Simulation summary

Task: estimate the r²SCAN+rVV10 result for a vacuum-separated Hf$_{0.5}$Zr$_{0.5}$O$_2$ (101) slab containing 8 cation planes and constructed from the non-centrosymmetric orthorhombic structure (space group Pca2_1) (P ∥ c, alt. Hf/Zr planes, 1×2 cell, 1 O²⁻ per 74 Å² relocated from (−) face to (+) face) (remark: not checked against measurements).
Answer: average cation Bader charge in cation layer 7 (counted from the positive polar surface) 2.66 e and average cation Bader charge in cation layer 8 (counted from the positive polar surface) 2.59 e